Within PBE+U, ZrMg2SiO6 (R3, rhombohedral) is found to have an atomic volume of 10.2 A^3/atom.
CuAl (R-3m) was studied in r²SCAN, where its θD^el equals 417.4 K.